Calculated properties

[r2SCAN meta-GGA] amorphous multicomponent oxide with In, Ga and Zn cations in a mole ratio of 5:1:6, O atom (bonded to 3 In and 1 Zn at 2.03 to 2.29 Å), pristine, quenched model 1 (remark: such values missed their lab check; a learned potential made the glass): quadrupole coupling C_Q of ¹⁷O = 3.41 MHz, field-gradient asymmetry η = 0.68
[r2SCAN on HSE06 geometries] cubic diindium trioxide, magnesium substitutional on indium (MgIn), charge +1, spin 1, on the In site with 6 O at a mean 2.19 Å, about C1 symmetry, nucleus: O with 1 Mg at 2.06 Å and 2 In at 2.26 to 2.28 Å, 3.08 Å from the atom with the most spin (remark: a lower, rearranged state exists): quadrupole coupling eQVzz/h of ¹⁷O = -9.80 MHz, net spin on the atom (in its Voronoi cell) = 0.608 electrons
[ωB97M-V//ωB97X-D3(BJ)] gas-phase ion-pair process e⁻ + Mo(NH2)4 → Mo(NH2)3⁺ + NH2⁻ + e⁻ (remark: not checked against measurements): thermochemical threshold energy at 0 K = 9.08 eV
[HSE06 hybrid DFT] indium gallium zinc oxide in P2/m, #10, vacancy–aluminum defect pair (VZn–AlZn), Ga and Zn ordered in rows, charge 0, spin 1/2, about C1 symmetry, nucleus: Ga with 4 O at 1.87 to 1.88 Å, 2.36 Å from the atom with the most spin (remark: this charge is never the stable one; the isotropic part lacks core polarization): isotropic ⁶⁹Ga hyperfine coupling a = -69.3 MHz, axial ⁶⁹Ga hyperfine coupling b (A∥ = a + 2b) = 1.22 MHz
[optB88-vdW//rev-vdW-DF2] SiCl2CH2CHCH2 adsorbed on Co/Si-terminated CoSi(100) (remark: the same calculation in rev-vdW-DF2 missed its lab check): formation energy (against CH4(g), SiH4(g), HCl(g) and H2(g)) = -1.18 eV
[r2SCAN+rVV10] orthorhombic Pca2_1 ZrO2 with Y and Ce on 6.25% and 3.12% of the cation sites and compensating V_O on 1.56% of the O sites, at zero stress, single quasirandom Zr29Y2CeO63 supercell without domain walls, tensor axes: 1 long axis, 3 along P (P = 0 in fluorite) (remark: not checked against measurements): elastic constant C44 = 79 GPa, elastic constant C55 = 76 GPa, elastic constant C66 = 106 GPa
[rev-vdW-DF2//r2SCAN+rVV10] amorphous WO3 with 4.1 OH per nm² (a model of tungsten's native oxide), reaction MoCl5 → MoCl4* + Cl*, 1.46 nm² cell (remark: not checked against measurements; one patch of a glass that a learned potential made): reaction energy (from the separated reactants to the adsorbed products) = -0.87 eV
[HSE06 hybrid DFT] diamond cubic elemental silicon, tellurium-vacancy complex (VSi–TeSi), charge -1, spin 1/2, about Cs symmetry, nucleus: Si with 4 Si at 2.36 Å, 4.01 Å from the atom with the most spin, mean of 2 alike: net spin on the atom (in its Voronoi cell) = 0.018 electrons, net s spin on the atom (in its PAW sphere) = 0.002 electrons, net p spin on the atom (in its PAW sphere) = 0.006 electrons
[binary-encounter-Bethe (BEB) theory on Hartree-Fock orbitals with an ωB97M-V threshold] gaseous Zn(CF3)2, name: bis(trifluoromethyl)zinc (remark: not checked against measurements): total electron-impact ionization cross section at 100 eV = 10.6 Å², total electron-impact ionization cross section at 200 eV = 10.2 Å², total electron-impact ionization cross section at 500 eV = 7.09 Å², total electron-impact ionization cross section at 1000 eV = 4.64 Å²
[LAK on r2SCAN geometries] amorphous In-Ga oxide (In:Ga = 1:5), Ga atom (bonded to 4 O; to 5 O without the defect; 2.48 Å from the defect) at interstitial H (charge -1; as H on metal; nearest metals Ga at 1.5 Å, Ga at 2.5 Å, In at 2.5 Å, Ga at 3.0 Å and Ga at 3.2 Å) (remark: such values missed their lab check; a learned potential made the glass; usually not the lowest form at this charge; includes a lasting rearrangement of the glass): quadrupole coupling C_Q of ⁷¹Ga = 15.8 MHz
[harmonic transition-state theory on rev-vdW-DF2] surface reaction CH3CH2CH2_ads → CH3CH2CH_ads + H_ads on C54-type TiSi2(131) terminated by both Si and Ti atoms (axis convention a < b < c) (remark: this method missed its lab check on barriers): log10 of the forward rate constant in s⁻¹ (200 °C) = 6.6, log10 of the forward rate constant in s⁻¹ (300 °C) = 7.7, log10 of the forward rate constant in s⁻¹ (400 °C) = 8.5, log10 of the backward rate constant in s⁻¹ (300 °C, per site at unit coverages) = 5.5
[ωB97M(2) with measured sublimation enthalpies and rev-vdW-DF2's formation energy of the solid] reaction 2 Ni(iPr-dad)2(g) + 1/2 Si2Cl6(g) → Ni2Si(s) + 4 CH3CHCH2(g) + 4 CH3CN(g) + 4 C2H2(g) + 4 HCN(g) + 13/2 H2(g) + 3 HCl(g), iPr-dad: 1,4-diisopropyl-1,4-diazabutadiene (remark: the same calculation in ωB97M-V missed its lab check): reaction enthalpy at 298 K = 20.05 eV
[r2SCAN+rVV10] ZrO2 in the tetragonal P42/nmc phase with 3.12% scandium and 3.12% niobium substitution on the cation sublattice, zero stress, one Zr30ScNbO64 special quasirandom structure (SQS) (remark: this method missed its lab check): mean static permittivity (at fixed strain) = 50.5, lowest principal static permittivity (at fixed strain) = 18.5, middle principal static permittivity (at fixed strain) = 66.0, highest principal static permittivity (at fixed strain) = 67.1
[scalar-relativistic r2SCAN] isolated neutral Ag–Hf diatomic system, lowest state found, positive when the dipole vector (− to +) points toward Hf: dipole moment (0.4 Å apart) = -1.27 D, dipole moment (0.45 Å apart) = 0.48 D, dipole moment (0.5 Å apart) = 1.48 D, dipole moment (0.6 Å apart) = 4.11 D, dipole moment (0.7 Å apart) = -0.56 D, dipole moment (0.8 Å apart) = 4.00 D
[rev-vdW-DF2//r2SCAN+rVV10] amorphous HfO2 with 6.7 OH per nm², carrying the product of MoOCl4 → MoOCl3* + Cl*, reaction MoOCl3* + H2 → MoHOCl2* + HCl, 1.19 nm² cell (remark: not checked against measurements; a lower path may exist; one patch of a glass that a learned potential made; the precursor's own reaction is doubtful; the reference surface relaxed to a lower form): activation barrier (from the adsorbed state) = 1.21 eV, transition-state energy (relative to the separated reactants) = 1.18 eV
[scalar-relativistic r2SCAN] an isolated pair of neutral Ne and Mg atoms, lowest electronic state found, the interaction energy over the bare nuclei's repulsion (remark: not checked against measurements): screening function (0.1 Å apart) = 0.526, screening function (0.125 Å apart) = 0.461, screening function (0.15 Å apart) = 0.410, screening function (0.2 Å apart) = 0.330, screening function (0.25 Å apart) = 0.266, screening function (0.3 Å apart) = 0.213
[HSE06 hybrid DFT] V_O in a-In-Ga-Zn-O (In:Ga:Zn = 1:2:1), sample #8, 171 atoms (remark: a learned potential made the glass; not checked against measurements; the highest saddle's energy is only estimated; corrected for the glass's own relaxation): long-range migration barrier from the deepest site (charge +2) = 1.34 eV
[r2SCAN+rVV10] antipolar orthorhombic (Pbca) ZrO2 with Ba on 6.25% of the cation sites and compensating vacancies on 3.12% of the O sites, stress-free, one quasi-random Zr30Ba2O62 cell (remark: not checked against measurements): energy relative to the polar Pca21 phase = -21.9 meV per formula unit
[transition-state theory on ωB97M-V//r2SCAN+rVV10] amorphous SiO2 with 4.1 OH/nm², reaction Hacac → acac* + H* (by O-H scission, opening one of the surface's Si-O bonds; Hacac = acetylacetone (enol)), surface cell area 1.45 nm², p = 10 Pa (remark: r2SCAN+rVV10 missed its lab check on sticking probabilities; one patch of a glass that a learned potential made; the slab has a lower form; with estimated vibrations): Arrhenius activation energy of the reaction from the adsorbed state (250 °C) = 1.33 eV, log10 of the rate constant of the reaction from the adsorbed state in s⁻¹ (250 °C) = -0.8, log10 of the reverse rate constant in s⁻¹ (250 °C) = 0.5, log10 of the forward rate per site in s⁻¹, ignoring the reverse reaction (250 °C) = -4.4
[ωB97M(2)//PBE0-D3(BJ)] gas-phase reaction InCl2(NHtBu) → InCl2(NH2) + Me2C=CH2 (remark: not checked against measurements): activation enthalpy at 298 K (one step) = 290.5 kJ/mol
[r2SCAN meta-GGA] amorphous In-Ga oxide (In:Ga = 1:1), Ga atom (bonded to 5 O; to 6 O without the defect; 3.37 Å from the defect) at an O vacancy holding one H (charge -1; as H on metal; the missing O was bonded to 3 In and 1 Ga; nearest metals In at 2.0 Å, Ga at 2.1 Å, In at 2.2 Å, In at 2.4 Å and Ga at 3.2 Å) (remark: not checked against measurements; a learned potential made the glass; it may ionize in a larger cell; metals trap two of the electrons, and in HSE06 such forms are almost never as stable as charge +1; without the cell's charged background, about 0.2 eV higher per unit of positive charge; with the core hole its sign may differ): initial-state Ga 1s binding-energy shift (relative to its element's mean in the defect-free film) = 0.17 eV, initial-state Ga 1s binding-energy shift (relative to the same atom without the defect) = 0.04 eV
[DD-RSH-CAM] cubic boron nitride, molybdenum substitutional on boron (MoB): distance from the Mo atom to its nearest neighbour, N (charge +2) = 1.81 Å, displacement of the Mo atom from the lattice site (charge +2) = 0.04 Å, distance from the Mo atom to its nearest neighbour, N (charge +1) = 1.85 Å, displacement of the Mo atom from the lattice site (charge +1) = 0.02 Å, distance from the Mo atom to its nearest neighbour, N (charge 0) = 1.84 Å, displacement of the Mo atom from the lattice site (charge 0) = 0.13 Å
[ωB97M(2)//PBE0-D3(BJ)] gas-phase reaction [LiF]2 → 2 LiF: dissociation enthalpy at 298 K = 250.6 kJ/mol
[RPBE//rev-vdW-DF2] SiF3N(CH3)2 on Si-terminated tetragonal MoSi2(112) (remark: the same calculation in rev-vdW-DF2 missed its lab check): adsorption energy (negative if bound) = 0.20 eV, formation energy (against CH4(g), NH3(g), SiH4(g), HF(g) and H2(g)) = -1.44 eV
[LAK on r2SCAN geometries] amorphous multicomponent oxide with In, Ga and Zn cations in a mole ratio of 2:1:2, O atom (bonded to 1 In, 1 Ga and 2 Zn; 3.85 Å from the defect) at interstitial H (charge -1; as a hydroxyl; nearest metals Zn at 2.4 Å, Zn at 2.4 Å, Zn at 2.6 Å, In at 2.9 Å and In at 3.0 Å) (remark: such values missed their lab check; a learned potential made the glass; it may ionize in a larger cell; metals trap two of the electrons, and in HSE06 such forms are almost never as stable as charge +1; includes a lasting rearrangement of the glass; the sign means little, as η is near 1): quadrupole coupling C_Q of ¹⁷O = 1.51 MHz
[optB86b-vdW on r2SCAN geometries] molybdenum monophosphide in P-6m2, #187, ruthenium diffusing by the vacancy mechanism, substituting for Mo, as a complex with a vacant Mo site (remark: not checked against measurements; a structure wasn't relaxed in its final electronic state): solute-vacancy binding energy (positive if they attract) = 0.18 eV
[HSE06 hybrid DFT] MgO in Fm-3m, C on O's site: emission width at 300 K (hole capture at charge -1) = 0.73 eV
[transition-state theory on r2SCAN+rVV10] bare Mo(110), reaction Mo(MeCp)(CO)2(NO) → Mo(MeCp)(CO)2* + NO* (Mo(MeCp)(CO)2(NO) = dicarbonyl(methylcyclopentadienyl)(nitrosyl)molybdenum), 1.12 nm² cell, gas at 10 Pa (remark: this method missed its lab check on sticking probabilities; the adsorbed molecule has a nearly broken bond; with estimated vibrations): log10 of the prefactor of the reaction from the adsorbed state in s⁻¹ (250 °C) = 13.2, log10 of the rate constant of the reaction from the adsorbed state in s⁻¹ (250 °C) = -4.0
[r2SCAN + Boltzmann transport with a constant mean free path] BaZn2Si2 in I4/mmm, #139, r2SCAN-optimized geometry (remark: this method missed its lab check): apparent carrier density from the size of the mean Hall coefficient at 295 K = 0.985 ×10²² cm⁻³, Hall mobility at 295 K per nm of mean free path = 2.22 cm²/(V s)
[HSE06 + Boltzmann transport with a constant relaxation time] Ni2CuSn in Fm-3m, #225, r2SCAN-optimized geometry (remark: the same calculation in r2SCAN missed its lab check on Hall coefficients for a constant mean free path; the lattice has imaginary phonons at 295 K in one or more functionals): ordinary weak-field Hall coefficient at 295 K (negative if electron-like) = 0.186 ×10⁻¹⁰ m³/C
[optB88-vdW//r2SCAN+rVV10] bare ruthenium(0001), reaction Hf(NMe2)4 → C8H23HfN4* + H* (by C-H scission; Hf(NMe2)4 = tetrakis(dimethylamido)hafnium) at a full inhibitor layer of trichloro(propyl)silane (bound by Si(nPr)Cl3 → SiC3H7Cl* + 2 Cl*; 1.3 per nm²), less one molecule per cell,, 1.57 nm² supercell (remark: not checked against measurements; the inhibitors move aside, over an unknown barrier): transition-state energy (relative to the separated reactants) = -2.74 eV, activation barrier (from the adsorbed state) = 0.54 eV, shift of the transition-state energy by the inhibitor (inhibited less uninhibited surface, each at its best site) = -0.01 eV, reaction energy (from the separated reactants to the adsorbed products) = -3.56 eV
[DD-PBE0] interstitial H in amorphous In-Ga-Zn oxide (In:Ga:Zn = 2:2:1), mean over sites (remark: a learned potential made the glass; not checked against measurements): transition level below conduction band (+1/-1, counting only the hydride at -1) = -0.54 eV